Simulation summary

| formula | symmetry | system | method | remark | result |
|---|---|---|---|---|---|
| L12 Pd<sub>3</sub>Au | Pm-3m | - | EAM (force field) | - | volume 15 Å³ per atom |
| SnGeBr<sub>2</sub>I<sub>2</sub> | P2/m | sheet, 1 layer | HSE06@PBE | - | ionization energy 6.3 eV |
| InGaTe2 | P63mc | sheet, 3 layers | r2SCAN+D3(BJ) | - | mean distance to the nearest neighbour 2.683 Å; height between the outermost atoms 22.79 Å; mean spacing of the layers 8.762 Å |
| WS2 | - | V substituting for W in a sheet, 8.33% V | DFT-HSE06 | doubtful: the k-mesh, or the interpolation on it, may be too coarse | ionization energy 6.1 eV |
| ordered CoGe<sub>0.5</sub>Si<sub>0.5</sub> | P2<sub>1</sub> | (100) facet, 8.9 Å film | DFT (LDA) | - | surface energy 2.0 J/m² |
| GaAl<sub>2</sub>In<sub>3</sub>S<sub>6</sub> | - | sheet | SevenNet-l3i5 (machine-learned potential) | - | formation energy -0.7 eV per atom |
| PtSiS | P2<sub>1</sub>3 | (001) facet, 5.8 Å film | DFT-PBE | - | ionization energy 5.5 eV |
| Fe<sub>2</sub>Cr | Fmmm | - | MEAM (force field) | not the ground state | shear modulus (Hill average) 85.70 GPa; Young's modulus (Hill average) 222.7 GPa |
| Sn<sub>3</sub>S<sub>2</sub>Se<sub>3</sub>Te | Cm | sheet, 1 layer | PBE+D3(BJ) | - | formation energy -0.3 eV per atom |
| Sn<sub>2</sub>CGe | P-4m2 | neutral carbon monovacancy, 32-atom cell | DFT-PBE | - | mean outward shift of the defect site's first shell of neighbours -0.112 Å; largest shift of a host atom 0.290 Å |
| CoIrGeSi | P2<sub>1</sub> | (100) facet, 9.2 Å film | DFT-PBEsol | - | surface energy 1.9 J/m² |
| TaSbO5 | Pm | neutral O vacancy (next to 2 Sb and 1 Ta), 28-atom cell, from the pure elements | DFT-PBEsol | doubtful | formation energy 3.3 eV |
| AlGa3P4 | P-43m | - | GFN1-xTB (tight binding) | - | volume 22 Å³ per atom |
| AgBi2S3Br | P21/m | (010) surface, 4.0 Å film | PBE+D3(BJ) | doubtful: it includes the strain energy of another functional's geometry | surface energy 0.5 J/m² |
| CuCs<sub>3</sub>S | P6<sub>3</sub>/mmc | - | DFT-PBEsol | - | formation energy -0.3 eV per atom |
| Cd<sub>3</sub>Mg<sub>3</sub>SeTe<sub>5</sub> | P3m1 | neutral cadmium monovacancy (site 2 of 3), 36-atom cell | PBE+D3 | - | net spin moment of the cell 0.001 μB; largest spin moment on one atom 0.000 μB |
| FePd3 | Pmmm | (110) surface, 6.7 Å film | DFT-PBE | doubtful | spin polarisation near the Fermi level -47.33 % |
| ordered GaSb<sub>0.25</sub>P<sub>0.75</sub> | P-43m | - | DFT-r2SCAN | - | volume 22 Å³ per atom |
| Sn<sub>3</sub>ZrLa<sub>2</sub>K<sub>2</sub>O<sub>12</sub> | I4mm | - | DFT-PBE | doubtful | hole mass (harmonic mean over directions) 1.971 m_e |
| NbZr<sub>4</sub>C<sub>3</sub>N<sub>2</sub> | Imm2 | - | DFT-r2SCAN | - | density 7.032 g/cm³; mean distance to the nearest neighbour 2.282 Å; lattice constant a 3.280 Å; lattice constant b 4.600 Å; lattice constant c 16.34 Å; mean distance from Zr to its 6 nearest neighbours 2.314 Å |
| LaSbTe | P4/nmm | neutral antimony monovacancy, 24-atom cell | DFT (LDA) | doubtful | density of states within about 0.4 eV of the Fermi level 0.293 states/eV per atom |
| NaTlF<sub>2</sub> | R-3m | zinc substituting for sodium, 1 in 7 | DFT-PBEsol | - | lattice constant a 3.390 Å; lattice constant c 19.20 Å; mean distance from the doped site to its 6 nearest neighbours 2.058 Å; change in volume per atom -1.935 % |
| ZrSiC<sub>2</sub> | P6<sub>3</sub>mc | (11-20) facet, 5.0 Å film | DFT-PBE | - | surface energy 1.4 J/m² |
| LiGaTe2 | R3m | (11-20) surface, 4.3 Å film | DFT-PBEsol | - | ionization energy 5.9 eV |
| ordered Ga<sub>0.25</sub>Al<sub>0.75</sub>As | P2/m | neutral aluminum-on-arsenic antisite (next to 5 Al and 1 Ga), 32-atom cell | DFT-PBE | - | density of states within about 0.4 eV of the Fermi level 0.324 states/eV per atom |
| Ag<sub>2</sub>NaBr<sub>2</sub>I | P3m1 | - | DFT-PBEsol | - | lattice constant a 4.210 Å; lattice constant c 9.976 Å |
| ThSc3As4 | Pm-3m | La substituting for Th, 1 in 4 | DFT-PBEsol | - | density of states within about 0.4 eV of the Fermi level 0.265 states/eV per atom |
| Fe | - | (111) film, about 12 Å thick, with V for the outermost Fe | DFT-PBEsol | doubtful | density of states within about 0.2 eV of the Fermi level 0.931 states/eV per atom; spin polarisation near the Fermi level 12.46 %; largest spin moment on one atom 2.305 μB |
| ordered AlAs<sub>0.5</sub>Sb<sub>0.5</sub> | P3m1 | - | DFT-HSE06 | - | computed widest gap near the Fermi level 1.014 eV; computed gap between filled and empty levels 1.014 eV |
| B1 zirconium(III) nitride | - | - | PW91 | doubtful: the k-mesh, or the interpolation on it, may be too coarse | density of states within about 0.4 eV of the Fermi level 0.316 states/eV per atom |
| Hf<sub>3</sub>Se<sub>5</sub>Te | P3m1 | neutral hafnium monovacancy (site 1 of 3), 36-atom cell | DFT-PBE | - | density of states within about 0.4 eV of the Fermi level 0.203 states/eV per atom |
| Sn<sub>3</sub>Co<sub>2</sub>Fe | Pmma | germanium substituting for tin (next to 2 Co and 4 Fe), 16.7% Ge | DFT-PBE | - | density of states within about 0.4 eV of the Fermi level 0.855 states/eV per atom; spin polarisation near the Fermi level -24.36 %; net spin moment of the cell 2.765 μB; largest spin moment on one atom 1.606 μB |